compound	symmetry	case	observed	theory	ionization energy [eV]
(10-1) Y2CuFeO6 surface	P2_1/c, No. 14	outermost layer 2 O, subsurface O, from the bulk band edges	-	HSE06	6.30
(10-17) Ba2La2ZnW2O12 surface	R-3, No. 148	outermost layer O, subsurface O, O and O, from the bulk band edges	-	r²SCAN	6.60
SrMgO2	Pnma	(101) surface, ending in Mg over O, from the bulk band edges	-	HSE06	4.97
Ca3Ga2Ge4O14	C2	(100) surface, ending in O over Ca, from the bulk band edges	-	r²SCAN	7.74
Ag3NbSe2S2	Cmm2	(110) surface, ending in half a plane of Ag over Se, from the bulk band edges	-	HSE06	4.89
(110) BaZn2Si2O7 surface	Cmcm, No. 63	outermost layer 2 O, subsurface Si, from the bulk band edges	-	r²SCAN	7.12
Sc2Si9B36C	Cm	(20-1) surface, ending in Si3B3C over Si, from the bulk band edges	-	r²SCAN	5.08
(111) low-temperature Ag7PS6 argyrodite surface	-	outermost layer S (out of Ag3S), subsurface 3 Ag and Ag, from the bulk band edges	-	HSE06	5.97
(011) Ca3Cu2O5 surface	Immm, No. 71	outermost layer a half-occupied layer of O, subsurface Cu, O and Ca, from the bulk band edges	-	r²SCAN	5.01
(110) ordered GaSb0.125As0.875 surface	F-43m, No. 216	outermost layer Ga4SbAs3, subsurface Ga4As4, from the bulk band edges	-	r²SCAN	4.98
(100) LTT La2NiO4 surface	-	outermost layer a half-occupied layer of O, subsurface O, from the bulk band edges	-	r²SCAN+U	5.02
MnTiO4	P21/c	(010) surface, ending in 2 O over MnTi, from the bulk band edges	-	HSE06	8.57
SrZrO3	Cmcm	(001) surface, ending in O over Zr2O2, from the bulk band edges	-	r²SCAN	5.82
(101) GdPS surface	Pnma, No. 62	outermost layer Gd, subsurface Gd and S, from the bulk band edges	-	HSE06	4.25
InSbSe3	Pnma	(102) surface, ending in Se over InSbSe, from the bulk band edges	-	r²SCAN+rVV10	5.91
(11-20) HfV2MoO6 surface	R3, No. 146	outermost layer O, subsurface O, O and HfV2Mo, from the bulk band edges	-	r²SCAN+U	4.62
monoclinic ScOF	P21/c	(100) surface, ending in F over Sc, from the bulk band edges	-	HSE06	8.65
(010) Y2AlCrO6 surface	P2_1/c, No. 14	outermost layer 2 O, subsurface Y, from the bulk band edges	-	HSE06	6.67
ZnInGaO4	Cmcm	(010) surface, ending in 2 O over ZnGa, from the bulk band edges	-	r²SCAN	8.23
(0001) SrZn2As2 surface	P-3m1, No. 164	outermost layer Zn, subsurface As, from the bulk band edges	-	r²SCAN	4.61
ringwoodite (Mg2SiO4)	-	(111) slab, outermost layer a half-occupied layer of Mg, subsurface 4 O, from the bulk band edges	-	HSE06	5.30
(110) sillenite Bi12GeO20 surface	-	outermost layer a half-occupied layer of Bi, subsurface 3 O, from the bulk band edges	-	HSE06	6.18
(110) weberite-type Ag2NiGaF7 surface	-	outermost layer a half-occupied layer of F, subsurface F and F, from the bulk band edges	-	HSE06	8.07
Ag2F5	P-1	(001) surface, ending in F over F and 2 Ag, from the bulk band edges	-	HSE06	8.92
CaSi2B2O8	P-1	(001) surface, ending in O over 2 O, from the bulk band edges	-	r²SCAN	8.21
(001) Ca2ScWO6 surface	P2_1/c, No. 14	outermost layer Ca2O2, subsurface 2 O, from the bulk band edges	-	HSE06	2.22
(10-10) ordered Ga0.5Al0.5N surface	P3m1, No. 156	outermost layer AlN, subsurface GaN, from the bulk band edges	-	HSE06	6.53
keatite (SiO2)	-	(101) slab, outermost layer SiO, subsurface O, from the bulk band edges	SiO2 (amorphous): ionisation energy = 9.4 eV	r²SCAN	8.75
Ba4P2O	I4/mmm	(101) surface, ending in half a plane of BaO over Ba, from the bulk band edges	-	HSE06	2.33
KNa2BN2	I4/mmm	(101) surface, ending in half a plane of K over Na, from the bulk band edges	-	HSE06	2.45
(10-14) SbSiTe3 surface	R-3, No. 148	outermost layer Te, subsurface Te, Sb and Si, from the bulk band edges	-	r²SCAN+rVV10	4.83
(10-1) Ca2MgMoO6 surface	P2_1/c, No. 14	outermost layer O, subsurface O, from the bulk band edges	-	r²SCAN	7.12